Computed values

Calculations on an O atom (bonded to 1 In and 3 Zn at 2.00 to 2.19 Å) in amorphous In-Ga-Zn oxide (In:Ga:Zn = 1:1:4) (defect-free, quenched sample 2) with LAK on r²SCAN geometries (remark: such values missed their lab check; a learned potential made the glass) yield a quadrupole coupling C_Q of ¹⁷O of 2.06 MHz.
Calculations on NH<sub>3</sub>(ads) on freestanding ML-WS<sub>2</sub> (coverage 0.72 per nm², intact) with r²SCAN+rVV10 yield a deformation energy of the surface of 0.00 eV, a deformation energy of the adsorbate of 0.00 eV, an interaction energy of the deformed adsorbate and surface of -0.16 eV, a nonlocal dispersion term of the adsorption energy of -0.10 eV, a zero-point energy change on adsorption of 0.02 eV and a highest harmonic wavenumber of the adsorbate of 3588 cm-1.
With r²SCAN+rVV10 + SOC, we obtain for F on S's site in free-standing monolayer 1T-SnS2 (remark: depends on the cell's size; a carrier spreads over the cell; such values missed their lab check) a transition level above valence band (+1/0) of 1.55 eV, a transition level below conduction band (+1/0) of 0.41 eV and a transition level relative to the vacuum level (+1/0) of -5.56 eV.
Calculations on rhodium cluster containing 4 atoms on alpha-cristobalite SiO<sub>2</sub>(101), single silanol density 4.9 per nm² (unreacted with the surface) with rev-vdW-DF2 (remark: the same calculation in r2SCAN+rVV10 missed its lab check; may include a change of the surface itself; rests on an intact structure that is metastable against reacting with the surface) yield an energy of the heaped or upright form less the flat-lying form of -0.56 eV.